ScPtGaSi (#38) | DFT-r2SCAN | optical absorption per unit volume of a small spherical particle in water between 400 and 700 nm 12 μm²/μm³ | optical absorption per unit volume of a small spherical particle in water between 700 and 1350 nm 4.2 μm²/μm³
CaNi2GeSi (#107) | DFT-r2SCAN | optical absorption per unit volume of a small spherical particle in water between 400 and 700 nm 24 μm²/μm³ | optical absorption per unit volume of a small spherical particle in water between 700 and 1350 nm 7.6 μm²/μm³